DFT results

Al on Zn's site with added H near the interface of amorphous Al2O3 on amorphous InGaZn4O7, 2.3 Å into the amorphous InGaZn4O7 from interface 1 by HISS (remark: one site in one model; shallow levels aren't counted) → stable charge across the gap of amorphous InGaZn4O7 2 e